First-principles data

Cs2LiAlAs2 [Cmce, #64] by optB86b-vdW → net spin moment 0.00 Bohr magnetons per atom
Li2Au [Fm-3m, #225] by r2SCAN meta-GGA → net spin moment 0.00 Bohr magnetons per atom